1. cubic strontium chloride, neutral strontium vacancy (V_Sr), 24-atom cell: GGA-PBEsol (remark: doubtful: the moment doesn't fit the electron count, so bands are partly filled on this k-mesh) net magnetic moment of the simulation cell (spin only) 1.344 μ_B, maximum site-projected spin moment 0.112 μ_B